{"compound": "regular Si-O bond near the interface of nitrided SiO2 on Si(001)", "system": "0.9 Å into the amorphous SiO2 from interface 1, total charge 0, reaction: among the atoms of Si-O + H2, a step that breaks H-H and forms Si-H and O-H", "method": "HISS", "remark": "one path at one site in one model; not checked against measurements", "reaction energy, ΔE [eV]": 2.38}